aluminium arsenide (F-43m, #216), Al primary knock-on atom (PKA), 4 As nearest neighbours, 144-atom supercell at 0 K, initial velocity ~3° from [111] and 3° from the vector to one of those neighbours, aimed to miss the As atom 2.5 Å ahead by 0.1 Å; r2SCAN molecular dynamics; greatest kinetic energy of any other atom (after a recoil of 20.6 eV) 12.8 eV; greatest kinetic energy of any other atom (after a recoil of 22.6 eV) 14.2 eV; greatest kinetic energy of any other atom (after a recoil of 24.8 eV) 15.8 eV
boron nitride, N primary knock-on atom (PKA), hexagonal BN structure, bonded to 3 B, 192-atom cell at 0 K, at r2SCAN+rVV10's lattice, kicked about 3° off [0001], 88° from pointing at a bonded neighbour, on a line that passes 0.2 Å from the B atom 3.2 Å ahead; r2SCAN molecular dynamics; greatest kinetic energy of any other atom (after a recoil of 32.6 eV) 10.0 eV; greatest kinetic energy of any other atom (after a recoil of 35.7 eV) 12.4 eV
ordered In0.5Ga0.5As, In primary knock-on atom (PKA), CuAu-type ordered zincblende, As_4 first-neighbour shell, 144 atoms, T = 0 K, direction [0.59 -0.24 1] at 47° to the closest bond, passing 1.1 Å from the As atom 4.7 Å ahead; r2SCAN molecular dynamics; greatest kinetic energy of any other atom (after a recoil of 6.91 eV) 2.2 eV; greatest kinetic energy of any other atom (after a recoil of 8.29 eV) 1.8 eV; greatest kinetic energy of any other atom (after a recoil of 9.95 eV) 1.4 eV; greatest kinetic energy of any other atom (after a recoil of 11.9 eV) 1.4 eV; greatest kinetic energy of any other atom (after a recoil of 13.1 eV) 1.6 eV; greatest kinetic energy of any other atom (after a recoil of 14.3 eV) 2.1 eV